First-principles data

gaseous RuO(OH)2⁻ (doublet, anion of: dihydroxooxoruthenium) was studied in r2SCAN-D4//ωB97X-D3(BJ), where its electronic energy of the S = 3/2 state relative to the S = 1/2 state equals 0.47 eV. the gas-phase reaction Al(N(CH3)2)2(EtCp) → Al(N(CH3)2)(EtCp) + N(CH3)2 was studied in optB88-vdW//PBE0-D3(BJ) (remark: not checked against measurements), where its reaction enthalpy at 298 K equals 333.4 kJ mol⁻¹. Within PBE0-D3(BJ), the gas-phase reaction HfI(NMe2)3 → HfI(NMe2)2 + NMe2 is found to have a d_reactant(Hf-N), leaving ligand of 2.004 Å, a summed Wiberg-Mayer bond order to the departing ligand of 1.05, a compliance-based force constant of the bond that breaks of 334 N/m, a q_Bader(leaving ligand) in the reactant of -0.56 e and a bond snapping energy (electronic, unrelaxed fragments) of 425 kJ mol⁻¹. Within rev-vdW-DF2, the reaction Hacac* → acac* + H* on Mo(321) (Hacac: acetylacetone (enol), acac: acetylacetonate) (remark: not checked against measurements) is found to have a reaction energy at infinite separation of the adsorbed species of -1.27 eV. An In atom (bonded to 7 O at 2.07 to 2.48 Å; 6.4 Å into the amorphous InGaZnO4 from the interface) in a stack of amorphous SiO2 on amorphous InGaZnO4 was studied in r2SCAN ΔSCF on HSE06 geometries (remark: atoms' shifts narrowly missed their lab check; one small model of the interface), where its In 3d CLS vs. mean BE inside a-InGaZnO4 equals 0.05 eV. Within harmonic transition-state theory on optB88-vdW//rev-vdW-DF2, Ti(CH3)Cl3* + SiCl3* → Ti(CH3)Cl2* + SiCl4* on C54-TiSi2(111) (Si termination) (remark: the same calculation in rev-vdW-DF2 missed its lab check on barriers; only an estimate, as no saddle converged) is found to have a lg(k_f/s⁻¹) at 200 °C, site-normalised, unit coverages of -1.8, a lg(k_f/s⁻¹) at 300 °C, site-normalised, unit coverages of 0.6 and a lg(k_f/s⁻¹) at 400 °C, site-normalised, unit coverages of 2.4. The reaction B-C + H2O → B-OH + H-C of one molecule with one B-C bond in amorphous SiBCN network in which 8% of the atoms are hydrogen (simulation cell Si28B24N54C8H10) (single typical site: bond length 1.55 Å, B under attack with 2 N and 1 C neighbors, departing C with 2 B and 2 Si neighbors at 99°, 111° and 118° to the bond) was studied in rev-vdW-DF2 on r2SCAN+rVV10 geometries (remark: barely checked against measurements; the glass is a bond-switching model; this glass's gap and easiest reactions may be those of defects; probably about 0.2 eV too low, to judge by coupled cluster on molecules), where its transition state energy E_TS (referenced to the free gas and pristine glass) equals 1.41 eV and its E_a (from the molecule's lowest state next to the bond) equals 1.97 eV. CH3CH(CH3)NC(CH3)N(ads) → CH3C(CH3)NC(CH3)N(ads) + H(ads) on NiAl(110) with mixed Al/Ni termination was studied in RPBE//rev-vdW-DF2 (remark: not checked against measurements), where its reaction energy at infinite separation of the adsorbed species equals 0.81 eV. Within transition-state theory on optB88-vdW//r2SCAN+rVV10, the reaction SiH(NMe2)3 → Si(NMe2)3* + H* (SiH(NMe2)3 = tris(dimethylamino)silane) at a full inhibitor layer of (dimethylamino)trimethylsilane (bound by SiMe3(NMe2) → SiC5H14N* + ½ H2; 1.9 per nm²), less one molecule per cell, on clean (0001) surface of ruthenium (1.57 nm² surface unit cell, gas-phase pressure of 10 Pa) (remark: not checked against measurements; with estimated vibrations) is found to have a log10 of the reaction probability at 250 °C of 0.0. Within LAK on r2SCAN geometries, an O atom (bonded to 2 In and 1 Ga; 3.74 Å from the defect) at an O vacancy (charge +2; the missing O was bonded to 1 In and 2 Ga; nearest metals Ga at 2.3 Å, Ga at 2.4 Å, In at 2.4 Å, Ga at 3.1 Å and Ga at 3.1 Å) in amorphous In-Ga oxide (In:Ga = 2:1) (remark: such values missed their lab check; a learned potential made the glass; the structure isn't a minimum in HSE06; includes a lasting rearrangement of the glass) is found to have a nuclear quadrupole coupling constant C_Q of ¹⁷O of 2.96 MHz. Within B2GP-PLYP-D3(BJ)//ωB97X-D3(BJ), the gas-phase dissociation PbMe2 → PbMe + CH3 (remark: not checked against measurements) is found to have a dissociation energy at 0 K of 1.84 eV. the gas-phase ion-pair formation e⁻ + SbMe2 → SbMe⁺ + CH3⁻ + e⁻ was studied in CCSD(T)//ωB97X-D3(BJ) (remark: not checked against measurements), where its 0 K thermochemical limit for the reaction equals 10.11 eV. orthorhombic NiYC2 in Amm2, orthorhombic (crystal structure from r²SCAN, cell edges a, b, c in order of increasing length) was studied in PBEsol + Boltzmann transport with a constant mean free path (remark: the same calculation in r2SCAN missed its lab check; the lattice has imaginary phonons at 295 K in one or more functionals; so anisotropic that a polycrystal's value can lie far from the mean), where its apparent carrier density 1/(e·abs(⟨R_H⟩)) at 295 K equals 1.56 ×10²² cm⁻³ and its Hall mobility μ_H at 295 K per nanometer of mean free path equals 1.94 cm²/Vs. the reaction CH3NHCCH* → CH3NCCH* + H* on Al/Co-terminated CoAl(110) was studied in rev-vdW-DF2 (remark: not checked against measurements), where its reaction energy at infinite separation of the adsorbed species equals -0.12 eV. The reaction SiMe2Cl2 → SiMe2Cl* + Cl* (SiMe2Cl2 = dichlorodimethylsilane) on amorphous Al2O3 with 7.2 OH/nm² (A = 1.11 nm² per cell) was studied in rev-vdW-DF2//r2SCAN+rVV10 (remark: not checked against measurements; a product has no bond to the surface, and might desorb; one patch of a glass that a learned potential made; the slab has a lower form), where its ΔE_r for forming the adsorbed products from the non-interacting reactants, with the surface annealed equals -1.21 eV. An O atom (neighbours Ga at 1.89 Å (which has 4 O), Zn at 2.07 Å (5 O), In at 2.18 Å (5 O), In at 2.34 Å (6 O); H at 2.25 Å; 2.25 Å from the defect) at interstitial H (charge 0; as H on metal; nearest metals Zn at 1.8 Å, In at 2.4 Å, Zn at 2.5 Å, In at 2.9 Å and Ga at 3.2 Å) in low-density a-InGaZnO4 model with ρ = 5.53 g·cm⁻³ was studied in DFT-r2SCAN (remark: a learned potential made the glass; this form is never the stable one in HSE06), where its oxygen-17 isotropic hyperfine coupling (HFC) equals -49.9 MHz, its oxygen-17 principal hyperfine parameter A of smallest magnitude equals -36.8 MHz, its intermediate-magnitude principal component of the oxygen-17 hyperfine interaction equals -37.0 MHz and its ¹⁷O HFC tensor principal value of greatest magnitude equals -75.8 MHz.